First-principles data

r2SCAN gives C on P's site next to a vacancy of P in zinc-blende InP [F-43m] (charge 0, C1 symmetry, local vibrational mode: the highest of 3, mainly a stretch of In-C) a Δω_harm (¹²C→¹³C at defect C) of -21.1 1/cm.

r2SCAN on HSE06 geometries gives a defect pair of a zirconium dopant on a lanthanum site and the oxygen vacancy in hexagonal La2O3 (charge 0, spin 1/2, on the O site with 4 La at a mean 2.39 Å, about Cs symmetry, nucleus: La with 7 O at 2.37 to 2.77 Å, 5.04 Å from the atom with the most spin) (remark: this charge is never the stable one) an atomic spin population (Voronoi partitioning) of 0.037 electrons.

rev-vdW-DF2 predicts that the band of the symmetric Ti-Cl stretch of Cl bonded to Rh and Ti (one mode per cell) at the reacting site before the step TiCl3* → TiCl2* + Cl* (earlier: TiCl4 dissociates at its bond to Cl) on bare Rh(111) (1.0 nm² cell) (remark: not checked against measurements) has a per-cell infrared absorption intensity for light polarized normal to the surface of 13 km/mol.

rev-vdW-DF2//r2SCAN+rVV10 predicts that the reaction Cu* + Cl* + HBr(g) → CuBr* + HCl(g) at a top Cu atom (originally bonded to 3 Cl) on CuCl (110) surface (1.60 nm² cell) (remark: not checked against measurements; the whole slab distorted, so it may not be the real surface) has a reaction energy of the ligand's uptake of -0.24 eV.

HSE06 on r2SCAN+rVV10 geometries gives vacancy-compensated Ho-doped ZrO2 (monoclinic, P21/c) with 18.8% Ho on cation sites and 4.69% vacancies on O sites (stress-free, one quasi-random Zr26Ho6O61 cell) (remark: not checked against measurements; the polar phase is strongly distorted; a more distorted form of the stress-free polar phase is lower; 4f levels left out) a highest occupied energy level vs. that of the polar Pca2_1 polymorph, aligned on the anions of -0.08 eV and a conduction band edge relative to that of the polar Pca21 phase, with levels aligned at the anions of 0.04 eV.

LAK on r2SCAN geometries gives a Zn atom (with a share of the trapped electrons; neighbours O at 1.95, 2.02 and 2.02 Å; nearest metal In at 2.55 Å; 4.16 Å from the defect) at interstitial H (charge -1; as a hydroxyl; nearest metals Zn at 2.4 Å, Zn at 2.4 Å, Zn at 2.7 Å, Zn at 2.7 Å and Zn at 3.0 Å) in a-In-Zn-O (cation ratio In:Zn = 1:5) (remark: such values missed their lab check; a learned potential made the glass; it may ionize in a larger cell; metals trap two of the electrons, and in HSE06 such forms are almost never as stable as charge +1; includes a lasting rearrangement of the glass) a ⁶⁷Zn C_Q of 21.9 MHz and an asymmetry ηQ of the quadrupole coupling tensor of 0.21.

r2SCAN+rVV10 predicts that β-Si3N4(10-10) with 4.5 NH2 and 4.5 NH per nm², after adsorbing 3.0 HF per nm² (1.32 nm² cell) has a Q_Bader (mean) of added H bound to 1 N of 0.38 e and a mean H-N bond length for added hydrogen bonded to 1 N of 1.017 Å.

r2SCAN gives Be-substituted InAlP2 (P-4m2, 6.25% of In atoms replaced, dopant density 6.8×10²⁰ cm⁻³) (ordered alloy, periodic array of neutral dopants, at the undoped r2SCAN lattice, no spin-orbit coupling) (remark: not checked against measurements) an energy of the conduction valley at 0.21 along Γ→Z above the CBM, undoped host of 0.133 eV, a shift on doping of the conduction valley located 0.21 of the way from Γ to Z relative to the conduction band minimum of -0.018 eV, a R electron valley energy relative to the conduction band bottom in the undoped host of 0.264 eV and a doping-induced change in the energy of the R-point electron valley above the conduction band edge of -0.022 eV.

r2SCAN+rVV10//rev-vdW-DF2 predicts that CH3OH adsorbed on Ir(211) precovered with 1.6 (Cp) per nm² (1.82 nm² cell) (remark: the same calculation in rev-vdW-DF2 missed its lab check on clean surfaces) has an adsorption energy, with more negative values meaning stronger binding of -0.98 eV.

HSE06 predicts that W on Hf's site next to interstitial H in monoclinic HfO2 [P21/c] (charge 0, spin 1/2, about C1 symmetry, nucleus: O with 1 W at 2.01 Å, 2 Hf at 2.05 to 2.14 Å and 1 H at 2.18 Å, 2.01 Å from the atom with the most spin) has a Fermi contact hyperfine coupling a_iso of ¹⁷O of 2.60 MHz, an A_dip(¹⁷O) (A∥ = A_iso + 2A_dip) of -7.32 MHz, a ¹⁷O NQCC of -2.97 MHz, an asymmetry of the EFG tensor of 0.38, an atomic spin population (Voronoi partitioning) of 0.051 electrons and a PAW-sphere p spin population of the atom of 0.019 electrons.

r2SCAN+rVV10 gives a Cl atom (bonded to W) of intact adsorbed WOCl4 on pristine NiAl(110) (coverage 1.08 per nm²) (remark: partly dissociated, with a bond stretched by over 18%) a Cl–W bond length of 2.32 Å and a height above the topmost non-hydrogen atom of the adsorbate-free surface of 4.6 Å.

harmonic transition-state theory on optB88-vdW//rev-vdW-DF2 gives the reaction WCl6* → WCl5* + Cl* on Si-terminated tetragonal WSi2(112) precovered with 4.8 I per nm² (1.24 nm² cell) (remark: the same calculation in rev-vdW-DF2 missed its lab check on clean surfaces' barriers; the saddle has no imaginary mode on a rigid slab; the layer rearranges into a higher form than its reference, and a lower one may exist; may be too fast, as any rise to the separated fragments isn't counted) a decadic logarithm of the reactive sticking coefficient at 300 °C in the absence of blocking by the layer of -0.9.

r2SCAN+rVV10 gives one adsorbed C atom on an Al(100) substrate (remark: not checked against measurements) a ΔE_ads from the free atom (negative = exothermic) of -7.012 eV.

HSE06-D3(BJ)//r2SCAN+rVV10 predicts that the ligand transfer F* + SiHCl(CH3)2 → Cl* + SiHF(CH3)2, which hands Cl to a top Al atom (originally bonded to 5 F) on α-AlF3(11-20) surface (1.39 nm² cell) (remark: not checked against measurements; the ligand ends on another atom) has a reaction energy from the separated reactants to the separated products of -0.12 eV and a desorption energy of the volatile product of 0.56 eV.

LC-ωPBE-D3(BJ)/SMD//B3LYP-D4 gives the reaction in which aqueous peracetic acid oxidizes the silicon–hydrogen bond of the Si(GeH3)3-H cluster model for SiGe (3 further explicit waters, etchant at 1 mol/L, an alternative to the lowest path found, multistep oxidation) (remark: this method missed its lab check) an activation free energy at 25 °C (largest rise from the reactants or any earlier minimum) of 164.3 kJ mol⁻¹.

rev-vdW-DF2//r2SCAN+rVV10 predicts that the reaction O-WCl4* + H2O2 → O-WCl3(OOH)* + HCl (co-reactant's ligand exchange; following O-H* + WCl5 → O-WCl4* + HCl; the grafted W is bonded to one O and one OH of the surface) on α-cristobalite SiO2(101) with 4.9 single silanols per nm² (1.63 nm² cell) (remark: not checked against measurements) has a reactant adsorption energy (negative if bound) of -1.18 eV, a reaction energy from separated reactants to separated products of -0.13 eV, an E_rxn at the most stable site found (separated products vs. separated reactants) of -0.32 eV, an E_rxn with the gaseous product still adsorbed, relative to the separated reactants of -0.37 eV and a desorption energy of the gas-phase product of 0.24 eV.

r2SCAN with a full core hole gives an O atom (neighbours Zn at 1.93 Å (which has 4 O), Zn at 2.01 Å (4 O), Zn at 2.03 Å (4 O), Zn at 2.27 Å (4 O)) in a-Ga-Zn-O (cation ratio Ga:Zn = 1:2) (defect-free, quenched sample 1, 1 eV broadening, energy scale calibrated to ZnO's measured peak) (remark: such values missed their lab check; a learned potential made the glass) a rising-edge energy at 0.25 Mb in the O K-edge absorption spectrum of 531.68 eV, an E_centroid (O K-edge XAS, 528–548 eV) of 538.13 eV, a photon energy of the 1st of 2 absorption maxima at the oxygen K edge of 533.8 eV and a hν at the 2nd of 2 O K-edge absorption maxima of 537.0 eV.

r2SCAN on HSE06 geometries gives a defect pair of a tantalum dopant on a tin site and the tin vacancy in rutile SnO2 (charge -2, spin 1/2, about C1 symmetry, nucleus: Sn with 6 O at 1.97 to 2.10 Å, 5.07 Å from the atom with the most spin) (remark: the isotropic part lacks core polarization) a ¹¹⁹Sn isotropic hyperfine parameter of 28.5 MHz and an A_dip(¹¹⁹Sn) (A∥ = A_iso + 2A_dip) of -1.24 MHz.

rev-vdW-DF2//r2SCAN+rVV10 gives the reaction HF(g) → HF(surface, split or whole) on GaN(10-10), with one OH on each top Ga and one H on each top N, after adsorbing 2.0 HF per nm² (0.99 nm² cell) (remark: not checked against measurements; a rebuilt layer, which a real surface needn't reach) a mean ΔE_rxn from zero up to this coverage of -0.99 eV and an average reaction energy from 1.0 per nm² to this coverage of -0.86 eV.

optB88-vdW//rev-vdW-DF2 gives the reaction ZnF2* → ZnF* + F* on Pt(111) (remark: this method puts whole depositions too far uphill) a surface reaction energy ΔE, each adsorbate in its own cell of 0.20 eV.

HSE06 on r2SCAN geometries gives a Ga atom (bonded to 4 O; 2.36 Å from the defect) at interstitial H (charge +1; as a hydroxyl; nearest metals Ga at 2.4 Å, Ga at 2.6 Å, Ga at 2.6 Å, In at 2.6 Å and In at 2.9 Å) in amorphous In-Ga-Zn oxide (In:Ga:Zn = 3:2:1) (remark: such values missed their lab check; a learned potential made the glass; the sign means little, as η is near 1) a C_Q (e²qQ/h) of ⁷¹Ga of 7.8 MHz.

RPBE-D3//r2SCAN+rVV10 predicts that adsorbed SiH3(NiPr2) on hydroxylated bixbyite-type In2O3(111), 3.4 bridging OH/nm² (coverage 0.56 per nm², intact) (remark: not checked against measurements; at best metastable, as a reacted form is lower in r2SCAN+rVV10; a bond of the surface opens) has an Ead (negative values indicate attraction to the surface) of -0.67 eV.

RPBE//r2SCAN+rVV10 gives the reaction H2S(g) → S(surface) + H2(g) on initially clean Ru(10-10) after adsorption of 17.4 S atoms per nm² (0.92 nm² cell) (remark: r2SCAN+rVV10 missed its lab check; a rebuilt layer, which a real surface needn't reach; r2SCAN+rVV10's magnetism here may be an artefact) a mean ΔE_rxn from zero up to this coverage of -0.71 eV.

TASK on r2SCAN geometries predicts that bulk Si (Fd-3m) containing In_Si defects at a site fraction of 0.781% (3.9×10²⁰ cm⁻³) (periodic array of neutral dopants, at the undoped r2SCAN lattice, no spin-orbit coupling) (remark: the same calculation in HSE06 missed its lab check) has a calculated dopant-induced band-gap change ΔEg between host-derived band edges of -0.123 eV.